Computed values

Formula & System & Theory & Remark & Ionization rate constant K$_{iz}$ for Maxwellian electrons at T$_{e}$ = 2 eV [m³/s] & Ionization rate constant K$_{iz}$ for Maxwellian electrons at T$_{e}$ = 3 eV [m³/s] & Ionization rate constant K$_{iz}$ for Maxwellian electrons at T$_{e}$ = 5 eV [m³/s] & Ionization rate constant K$_{iz}$ for Maxwellian electrons at T$_{e}$ = 10 eV [m³/s] \\
\hline
gaseous BCl3(OH2) & name: aquatrichloroboron & binary-encounter-Bethe (BEB) theory on Hartree-Fock orbitals with an ωB97M-V threshold & not checked against measurements & 2.2e-16 & 2.1e-15 & 1.6e-14 & 8.8e-14 \\
gaseous [TaF5]2 & name: tantalum pentafluoride dimer & binary-encounter-Bethe (BEB) theory on Hartree-Fock orbitals with an ωB97M-V threshold & not checked against measurements; its ionization threshold is unsure; Hartree-Fock's electronic state may differ from DFT's & 1.3e-17 & 2.9e-16 & 4.6e-15 & 4.7e-14 \\
gaseous Ta(NtBu) & name: (tert-butylimido)tantalum & binary-encounter-Bethe (BEB) theory on Hartree-Fock orbitals with an ωB97M-V threshold & not checked against measurements; its ionization threshold is unsure; Hartree-Fock's electronic state may differ from DFT's & 1.5e-15 & 7.7e-15 & 3.6e-14 & 1.5e-13 \\
gaseous IrF3(OH) & name: trifluoro(hydroxo)iridium & binary-encounter-Bethe (BEB) theory on Hartree-Fock orbitals with an ωB97M-V threshold & not checked against measurements; its ionization threshold is unsure; Hartree-Fock's electronic state may differ from DFT's & 2.7e-17 & 3.8e-16 & 4.1e-15 & 3.3e-14 \\